DFT results

We ran HSE06 ΔSCF on r2SCAN+rVV10 geometries on an N atom (in C6H19N3Sb; bonded to 2 C and Sb; accepting an H bond from O) of reacted Sb(NMe2)3 (turned into C6H19N3Sb (with H from the slab, on O)) on (101) surface of α-cristobalite SiO₂ with a single-silanol density of 4.9 nm⁻² (at a coverage of 0.61/nm²) (remark: its lab check passed, but had no case like this; other products may be lower; less sure, as electrons probably drifted into a level that the hole pulls down) and found that its core-level N 1s binding energy (from the vacuum level of the adsorbate-free surface, calibrated to one measured line) is 404.13 eV.